## SrLaBi in I4/mmm
r²SCAN+rVV10 results
remark: metallic, and in good metals electrons carry most of the heat
bulk modulus divided by modulus of rigidity: 1.46
longitudinal acoustic velocity: 3.20 km/s
sound velocity vT (shear mode): 1.91 km/s
Debye-averaged speed of sound: 2.12 km/s
ΘD: 191 K
κph,min: 0.36 W/mK

## Pd3Te2Se6 in R-3, No. 148
DFT (r2SCAN) results
remark: metallic, and in good metals electrons carry most of the heat
bulk modulus divided by modulus of rigidity: 3.40
longitudinal acoustic velocity: 3.48 km/s
sound velocity vT (shear mode): 1.60 km/s
Debye-averaged speed of sound: 1.80 km/s
ΘD: 188 K
κph,min: 0.45 W/mK

## Sc2FeC2 in C2/m
DFT (r2SCAN) results
remark: metallic, and in good metals electrons carry most of the heat
bulk modulus divided by modulus of rigidity: 1.68
longitudinal acoustic velocity: 7.21 km/s
sound velocity vT (shear mode): 4.16 km/s
Debye-averaged speed of sound: 4.62 km/s
ΘD: 579 K
κph,min: 1.5 W/mK

## RhRu4Zr5 in P4/mmm, No. 123
DFT (r2SCAN) results
remark: metallic, and in good metals electrons carry most of the heat
bulk modulus divided by modulus of rigidity: 2.45
longitudinal acoustic velocity: 5.64 km/s
sound velocity vT (shear mode): 2.90 km/s
Debye-averaged speed of sound: 3.25 km/s
ΘD: 373 K
κph,min: 0.95 W/mK

## cubic perovskite NbSrO3
DFT (r2SCAN) results
remark: metallic, and in good metals electrons carry most of the heat
bulk modulus divided by modulus of rigidity: 2.11
longitudinal acoustic velocity: 7.33 km/s
sound velocity vT (shear mode): 3.95 km/s
Debye-averaged speed of sound: 4.41 km/s
ΘD: 556 K
κph,min: 1.5 W/mK

## NiTiGe in Pnma, No. 62
DFT (r2SCAN) results
remark: metallic, and in good metals electrons carry most of the heat
bulk modulus divided by modulus of rigidity: 1.87
longitudinal acoustic velocity: 6.38 km/s
sound velocity vT (shear mode): 3.57 km/s
Debye-averaged speed of sound: 3.97 km/s
ΘD: 494 K
κph,min: 1.3 W/mK

## AlY4Se3 in Pm-3m, No. 221
DFT (r2SCAN) results
remark: metallic, and in good metals electrons carry most of the heat
bulk modulus divided by modulus of rigidity: 1.62
longitudinal acoustic velocity: 5.05 km/s
sound velocity vT (shear mode): 2.94 km/s
Debye-averaged speed of sound: 3.26 km/s
ΘD: 333 K
κph,min: 0.72 W/mK

## Ga2InSr2 in C2/m, No. 12
DFT (r2SCAN) results
remark: metallic, and in good metals electrons carry most of the heat
bulk modulus divided by modulus of rigidity: 1.47
longitudinal acoustic velocity: 3.85 km/s
sound velocity vT (shear mode): 2.30 km/s
Debye-averaged speed of sound: 2.54 km/s
ΘD: 249 K
κph,min: 0.51 W/mK

## ScGaS3 in Pnma
DFT (r2SCAN) results
bulk modulus divided by modulus of rigidity: 1.78
longitudinal acoustic velocity: 4.63 km/s
sound velocity vT (shear mode): 2.63 km/s
Debye-averaged speed of sound: 2.92 km/s
ΘD: 305 K
κph,min: 0.68 W/mK

## Fe2Pd4Au3 in C2/m
DFT (r2SCAN) results
remark: metallic, and in good metals electrons carry most of the heat
bulk modulus divided by modulus of rigidity: 4.33
longitudinal acoustic velocity: 4.03 km/s
sound velocity vT (shear mode): 1.69 km/s
Debye-averaged speed of sound: 1.91 km/s
ΘD: 229 K
κph,min: 0.67 W/mK

## ZnNi4Y in F-43m, No. 216
DFT (r2SCAN) results
remark: metallic, and in good metals electrons carry most of the heat
bulk modulus divided by modulus of rigidity: 2.64
longitudinal acoustic velocity: 5.31 km/s
sound velocity vT (shear mode): 2.66 km/s
Debye-averaged speed of sound: 2.99 km/s
ΘD: 375 K
κph,min: 1.0 W/mK

## RuV3Zr2 in P63/mmc, No. 194
DFT (r2SCAN) results
remark: metallic, and in good metals electrons carry most of the heat
bulk modulus divided by modulus of rigidity: 3.45
longitudinal acoustic velocity: 5.54 km/s
sound velocity vT (shear mode): 2.53 km/s
Debye-averaged speed of sound: 2.86 km/s
ΘD: 334 K
κph,min: 0.91 W/mK

## Ca2LaGa4 in Immm
DFT (r2SCAN) results
remark: metallic, and in good metals electrons carry most of the heat
bulk modulus divided by modulus of rigidity: 1.40
longitudinal acoustic velocity: 4.63 km/s
sound velocity vT (shear mode): 2.80 km/s
Debye-averaged speed of sound: 3.10 km/s
ΘD: 314 K
κph,min: 0.66 W/mK

## Pd4Zr3P3 in Pnma, No. 62
DFT (r2SCAN) results
remark: metallic, and in good metals electrons carry most of the heat
bulk modulus divided by modulus of rigidity: 2.36
longitudinal acoustic velocity: 5.79 km/s
sound velocity vT (shear mode): 3.01 km/s
Debye-averaged speed of sound: 3.37 km/s
ΘD: 400 K
κph,min: 1.0 W/mK

## PtNi3Ca2Si4 in P-4m2, No. 115
DFT (r2SCAN) results
remark: metallic, and in good metals electrons carry most of the heat
bulk modulus divided by modulus of rigidity: 2.19
longitudinal acoustic velocity: 5.75 km/s
sound velocity vT (shear mode): 3.06 km/s
Debye-averaged speed of sound: 3.42 km/s
ΘD: 410 K
κph,min: 1.1 W/mK

## Sc6SbAs2P3 in C2/m, No. 12
DFT (r2SCAN) results
remark: metallic, and in good metals electrons carry most of the heat
bulk modulus divided by modulus of rigidity: 1.56
longitudinal acoustic velocity: 6.31 km/s
sound velocity vT (shear mode): 3.70 km/s
Debye-averaged speed of sound: 4.11 km/s
ΘD: 447 K
κph,min: 1.0 W/mK

## Cu2NiO4 in C2/c
r²SCAN+U results
bulk modulus divided by modulus of rigidity: 2.28
longitudinal acoustic velocity: 6.20 km/s
sound velocity vT (shear mode): 3.26 km/s
Debye-averaged speed of sound: 3.65 km/s
ΘD: 509 K
κph,min: 1.6 W/mK

## KIrO3 in Pn-3
DFT (r2SCAN) results
bulk modulus divided by modulus of rigidity: 2.14
longitudinal acoustic velocity: 5.03 km/s
sound velocity vT (shear mode): 2.70 km/s
Debye-averaged speed of sound: 3.02 km/s
ΘD: 372 K
κph,min: 1.0 W/mK

## CsFe3Se2O6F6 in P-3m1, No. 164
r²SCAN+U results
bulk modulus divided by modulus of rigidity: 1.74
longitudinal acoustic velocity: 4.60 km/s
sound velocity vT (shear mode): 2.62 km/s
Debye-averaged speed of sound: 2.92 km/s
ΘD: 350 K
κph,min: 0.89 W/mK

## NbTe2 (niobium(IV) telluride) in R3m, No. 160
r²SCAN+rVV10 results
remark: metallic, and in good metals electrons carry most of the heat
bulk modulus divided by modulus of rigidity: 1.49
longitudinal acoustic velocity: 3.06 km/s
sound velocity vT (shear mode): 1.82 km/s
Debye-averaged speed of sound: 2.02 km/s
ΘD: 199 K
κph,min: 0.41 W/mK

## Y8GeAs4S3 in R-3m, No. 166
DFT (r2SCAN) results
remark: metallic, and in good metals electrons carry most of the heat
bulk modulus divided by modulus of rigidity: 1.44
longitudinal acoustic velocity: 5.57 km/s
sound velocity vT (shear mode): 3.34 km/s
Debye-averaged speed of sound: 3.70 km/s
ΘD: 384 K
κph,min: 0.83 W/mK

## La3Ag2In in P4/mmm
DFT (r2SCAN) results
remark: metallic, and in good metals electrons carry most of the heat
bulk modulus divided by modulus of rigidity: 2.94
longitudinal acoustic velocity: 3.27 km/s
sound velocity vT (shear mode): 1.58 km/s
Debye-averaged speed of sound: 1.78 km/s
ΘD: 173 K
κph,min: 0.38 W/mK

## BiIn2Zn2 in P4/mbm, No. 127
DFT (r2SCAN) results
remark: metallic, and in good metals electrons carry most of the heat
bulk modulus divided by modulus of rigidity: 5.24
longitudinal acoustic velocity: 2.76 km/s
sound velocity vT (shear mode): 1.08 km/s
Debye-averaged speed of sound: 1.22 km/s
ΘD: 127 K
κph,min: 0.34 W/mK

## PdAl6Ge2 in P-62m
DFT (r2SCAN) results
remark: metallic, and in good metals electrons carry most of the heat
bulk modulus divided by modulus of rigidity: 4.97
longitudinal acoustic velocity: 4.97 km/s
sound velocity vT (shear mode): 1.98 km/s
Debye-averaged speed of sound: 2.24 km/s
ΘD: 261 K
κph,min: 0.76 W/mK

## NiMnO3H in Cmc21, No. 36
r²SCAN+U results
bulk modulus divided by modulus of rigidity: 2.09
longitudinal acoustic velocity: 7.00 km/s
sound velocity vT (shear mode): 3.78 km/s
Debye-averaged speed of sound: 4.22 km/s
ΘD: 600 K
κph,min: 1.8 W/mK

## Cu3Rh4Ge in I4/mmm, No. 139
DFT (r2SCAN) results
remark: metallic, and in good metals electrons carry most of the heat
bulk modulus divided by modulus of rigidity: 3.03
longitudinal acoustic velocity: 5.33 km/s
sound velocity vT (shear mode): 2.55 km/s
Debye-averaged speed of sound: 2.87 km/s
ΘD: 364 K
κph,min: 1.1 W/mK

## C10H30N4NiO6 in P-1
r²SCAN+rVV10 results
bulk modulus divided by modulus of rigidity: 2.65
longitudinal acoustic velocity: 3.89 km/s
sound velocity vT (shear mode): 1.95 km/s
Debye-averaged speed of sound: 2.19 km/s
ΘD: 329 K
κph,min: 1.1 W/mK

## BaIrGa2 in P63/mmc
DFT (r2SCAN) results
remark: metallic, and in good metals electrons carry most of the heat
bulk modulus divided by modulus of rigidity: 2.42
longitudinal acoustic velocity: 3.75 km/s
sound velocity vT (shear mode): 1.94 km/s
Debye-averaged speed of sound: 2.17 km/s
ΘD: 225 K
κph,min: 0.52 W/mK

## layered perovskite Ti3La2Li2O10
DFT (r2SCAN) results
bulk modulus divided by modulus of rigidity: 1.64
longitudinal acoustic velocity: 6.84 km/s
sound velocity vT (shear mode): 3.97 km/s
Debye-averaged speed of sound: 4.40 km/s
ΘD: 581 K
κph,min: 1.6 W/mK

## Sc2NbRu3 in Cmmm
DFT (r2SCAN) results
remark: metallic, and in good metals electrons carry most of the heat
bulk modulus divided by modulus of rigidity: 2.02
longitudinal acoustic velocity: 6.05 km/s
sound velocity vT (shear mode): 3.31 km/s
Debye-averaged speed of sound: 3.69 km/s
ΘD: 435 K
κph,min: 1.1 W/mK

## HoBe13 in Fm-3c
DFT (r2SCAN) results
remark: metallic, and in good metals electrons carry most of the heat
bulk modulus divided by modulus of rigidity: 0.86
longitudinal acoustic velocity: 9.05 km/s
sound velocity vT (shear mode): 6.10 km/s
Debye-averaged speed of sound: 6.66 km/s
ΘD: 941 K
κph,min: 2.7 W/mK

## Nb6MnK2Cl18 in R-3, No. 148
r²SCAN+U results
bulk modulus divided by modulus of rigidity: 1.66
longitudinal acoustic velocity: 3.85 km/s
sound velocity vT (shear mode): 2.23 km/s
Debye-averaged speed of sound: 2.47 km/s
ΘD: 258 K
κph,min: 0.57 W/mK